PET-OMat-S (machine-learned potential) run on HfO₈SiTi₂ in Imm2, neutral missing titanium atom (site 2 of 2), 48-atom cell, from the pure elements (remark: doubtful: the cell's symmetry or starting geometry may have kept it from a lower structure) finished: E_form = 13.23 eV
r2SCAN run on Ca₃LaNi₈ in R3m, neutral missing calcium atom (next to 4 Ca and 12 Ni), 36-atom cell, from the pure elements finished: E_form = 0.76 eV
rev-vdW-DF2 run on BiCuPd₁₄ in Amm2, neutral bismuth on the palladium site (site 7 of 7), 32-atom cell, from the pure elements (remark: doubtful: it includes the strain energy of another functional's geometry) finished: E_form = 0.21 eV
r2SCAN+D3(BJ) run on InPd₂SiSr in P4/nmm, neutral palladium on the indium site, 30-atom cell, from the pure elements finished: E_form = 0.20 eV
vdW-DF2 run on MnNi₁₄Ta in P4/mmm, neutral interstitial nitrogen, 32-atom cell, from the pure elements (remark: doubtful: it includes the strain energy of another functional's geometry) finished: E_form = 1.75 eV
TM run on AuRu₂Ti₃ in P4/mmm, neutral missing gold atom, 24-atom cell, from the pure elements (remark: doubtful: it includes the strain energy of another functional's geometry) finished: E_form = 2.11 eV
BEEF-vdW run on CoCuNi₂ in I-4m2, neutral copper on the nickel site (site 1 of 2), 36-atom cell, from the pure elements (remark: doubtful: it includes the strain energy of another functional's geometry) finished: E_form = 0.27 eV
r2SCAN run on La2Co2GeSi in P4mm, neutral Ge interstitial, 24-atom cell, from the pure elements (remark: doubtful) finished: E_form = 1.28 eV
HSE06 run on Zr2RuPd in P4/mmm, neutral Zr-on-Pd antisite, 32-atom cell, from the pure elements (remark: doubtful: it includes the strain energy of another functional's geometry) finished: E_form = 2.39 eV
optPBE-vdW run on Cu₆InSi in Pmm2, neutral copper on the silicon site, 32-atom cell, from the pure elements (remark: doubtful: it includes the strain energy of another functional's geometry) finished: E_form = 0.03 eV
PET-MAD-S 1.6 (machine-learned potential) run on Al₂Mo₅Ru in P-4m2, neutral interstitial carbon, 32-atom cell, from the pure elements (remark: doubtful: a label or description may not fit the structure that was computed) finished: E_form = 2.60 eV
PET-OMat-S (machine-learned potential) run on Al₄Cu₄Mo₃ in Cm, neutral missing copper atom (site 1 of 4), 33-atom cell, from the pure elements finished: E_form = 1.34 eV
PBEsol run on BiCa₂Pd₉ in P4/mmm, neutral missing palladium atom (site 3 of 4), 24-atom cell, from the pure elements finished: E_form = 1.32 eV
HSE06 run on MgPt₆Sn in P4/mmm, neutral missing platinum atom (next to 4 Mg and 8 Pt), 32-atom cell, from the pure elements (remark: doubtful: it includes the strain energy of another functional's geometry) finished: E_form = 2.34 eV
r2SCAN+D3(BJ) run on Mo₈Pt₃W in P2/m, neutral missing molybdenum atom (site 4 of 5), 24-atom cell, from the pure elements (remark: doubtful: it includes the strain energy of another functional's geometry) finished: E_form = 2.86 eV
optB88-vdW run on Pt₂S₃Se₃Ta in P3m1, neutral sulfur on the selenium site (site 2 of 3), 36-atom cell, from the pure elements (remark: doubtful: it includes the strain energy of another functional's geometry) finished: E_form = -0.80 eV
LDA run on Y2Co3AlGe4 in P-4m2, neutral Ge-on-Co antisite (5-fold site), 30-atom cell, from the pure elements (remark: doubtful: it includes the strain energy of another functional's geometry) finished: E_form = 0.43 eV
MACE-MPA-0+D3(BJ) (machine-learned potential) run on BaWN3 in P1, neutral Ba vacancy (site 1 of 2), 30-atom cell, from the pure elements finished: E_form = 3.84 eV
r2SCAN run on N₄Sc₃Ti in Cmmm, neutral nitrogen self-interstitial, 32-atom cell, from the pure elements finished: E_form = 3.43 eV
HSE06 run on La2GeS5 in Pbam, neutral Ge vacancy, 32-atom cell, from the pure elements (remark: doubtful: it includes the strain energy of another functional's geometry) finished: E_form = 2.30 eV
PBEsol run on Ge₇Si₂Sn₅ in R3m, neutral missing germanium atom (site 4 of 7), 42-atom cell, from the pure elements finished: E_form = 0.70 eV
revTPSS run on Ge₄S₂SnTe₃ in Cm, neutral missing tellurium atom (site 2 of 3), 30-atom cell, from the pure elements (remark: doubtful: it includes the strain energy of another functional's geometry) finished: E_form = 1.55 eV
LDA run on Al₄Fe₈U in C2/m, neutral aluminum on the iron site (site 1 of 2), 26-atom cell, from the pure elements (remark: doubtful: it includes the strain energy of another functional's geometry) finished: E_form = -0.15 eV
PBEsol run on In₆NiRh₅ in P2/m, neutral missing rhodium atom (site 2 of 3), 24-atom cell, from the pure elements finished: E_form = 0.82 eV